Within MACE-MPA-0 (machine-learned potential), hexagonal Hf₄AlSiC₂ (P6̄m2, no. 187) is found to have a heat of formation of -0.78 eV/atom.